Computed values

Calculations on a neutral hydrogen interstitial in ordered AlP0.5As0.5 (#31) (32-site supercell) with DFT (PBEsol) yield a largest shift of a host atom of 0.699 Å.

With DFT (PBE), we obtain for the neutral cadmium self-interstitial in cadmium magnesium oxide CdMg2O3 (#119) (30-site supercell) a largest shift of a host atom of 1.141 Å.

Calculations on the neutral silicon self-interstitial in ordered Ge0.5Si2.5N4 (#6) (28-site supercell) with DFT (PBE) yield a largest shift of a host atom of 0.267 Å.

Calculations on a neutral Al vacancy (4-fold site) in Al2CS (R3m) (under -2% of biaxial strain in the (0001) plane (on the ordered crystal's own axes), 28-atom cell) with DFT (PBE) yield a largest shift of a host atom of 0.361 Å.

With DFT (PBE), we obtain for the neutral nitrogen self-interstitial in YN (yttrium mononitride) (#216) (32-site supercell) a largest shift of a host atom of 0.996 Å.

Calculations on the neutral selenium self-interstitial in Cu1 Ga1 S1 Se1 (#24) (32-site supercell) with DFT (PBEsol) yield a largest shift of a host atom of 0.963 Å.

With DFT (r2SCAN), we obtain for a neutral Cu interstitial in Cu (Fm-3m) (27-atom cell) a largest shift of a host atom of 0.337 Å.

Calculations on a neutral Nb interstitial in Ta3NbO10 (Amm2) (28-atom cell) with DFT (PBEsol) yield a largest shift of a host atom of 0.620 Å.

With DFT (PBE), we obtain for a neutral boron interstitial in hafnium tungsten nitride HfWN2 (#187) (32-site supercell) a largest shift of a host atom of 1.631 Å.

With DFT-LDA, we obtain for a neutral Sc interstitial in Li5ScN2Te (P4/mmm) (36-atom cell) a largest shift of a host atom of 0.782 Å.

Calculations on a neutral H interstitial in MgLiN (Imm2) (under -2.4% of biaxial strain in the (110) plane, 24-atom cell) with DFT (PBE) yield a largest shift of a host atom of 0.051 Å.

Calculations on a neutral oxygen interstitial in sodium zinc arsenide NaZnAs (#129) (24-site supercell) with DFT (r2SCAN) yield a largest shift of a host atom of 0.532 Å.

With DFT (PBEsol), we obtain for a neutral O interstitial in In2GaPAs2 (P-4m2) (24-atom cell) a largest shift of a host atom of 0.453 Å.

Calculations on the neutral titanium self-interstitial in hafnium niobium titanium oxide HfNbTi2O8 (#1) (36-site supercell) with DFT (PBEsol) yield a largest shift of a host atom of 2.576 Å.

With PBE+D3(BJ), we obtain for a neutral hydrogen interstitial in 2H-lead diiodide (27-atom supercell at -0.75% (0001) epitaxial strain) a largest shift of a host atom of 0.312 Å.

With DFT (PBE), we obtain for a neutral oxygen interstitial in ordered Hg0.5Zn0.5Te (#156) (36-site supercell) a largest shift of a host atom of 0.493 Å.